Computed values

When monoclinic Al4As3Sb [Cm, no. 8] (+4.5% biaxial strain in the (010) plane) is calculated with DFT-PBEsol (remark: doubtful: the gap is so narrow that the bands may be inverted), the hole effective mass mh* harmonically averaged over directions is 0.146 m₀.

When tetragonal Cd5SeTe4 [I-4, no. 82] (+3% uniaxial strain along [110]) is calculated with DFT-PBEsol, the hole effective mass mh* harmonically averaged over directions is 0.132 m₀, the E(ε) − E(0) is 2.995 meV/atom and the uniaxial stress σ (positive in tension) is 1.036 GPa.

We ran DFT-PBE on Y2ScBN4 [Pmm2] (remark: doubtful: the gap is so narrow that the bands may be inverted) and found that its hole effective mass mh* harmonically averaged over directions is 0.247 m₀.

When TiSi2C3 [P3m1] is calculated with PW91, the hole effective mass mh* harmonically averaged over directions is 0.853 m₀.

When orthorhombic Ba2ScTaO6 (barium scandium tantalum oxide) [Pmm2, no. 25] (-1.5% uniaxial strain along [100]) is calculated with rSCAN (remark: doubtful), the hole effective mass mh* harmonically averaged over directions is 1.636 m₀.

We ran DFT (LDA) on monoclinic SnCSi2O8 [C2, no. 5] (at 4 GPa) and found that its hole effective mass mh* harmonically averaged over directions is 2.778 m₀.

We ran DFT (r2SCAN) on tetragonal sodium bismuth titanate (NaBiTi2O6) [P4/mmm, no. 123] (remark: doubtful) and found that its hole effective mass mh* harmonically averaged over directions is 1.461 m₀.

When Sn3As4 [P-43m] is calculated with DFT-PBE, the hole effective mass mh* harmonically averaged over directions is 0.395 m₀, the G_Hill is 20.30 GPa, the VRH-averaged elastic modulus E is 51.08 GPa, the elastic tensor component C11 is 54.36 GPa and the elastic tensor component C12 is 25.63 GPa.

When MgGa2GeN4 [I-4] is calculated with DFT-PBEsol (remark: doubtful), the hole effective mass mh* harmonically averaged over directions is 0.481 m₀.

We ran DFT-PBEsol on orthorhombic SnSiO4 [Cmmm, no. 65] (+3% shear strain between [010] and [100]) and found that its hole effective mass mh* harmonically averaged over directions is 1.405 m₀, its E(ε) − E(0) is 1.727 meV/atom and its shear stress is 1.862 GPa.

When monoclinic GaAl3N4 (gallium aluminum nitride) [Pm, no. 6] (+1% biaxial strain in the (010) plane) is calculated with DFT (LDA), the hole effective mass mh* harmonically averaged over directions is 0.692 m₀.

When Si5GeN8 [Pm] is calculated with DFT-PBEsol, the hole effective mass mh* harmonically averaged over directions is 1.072 m₀.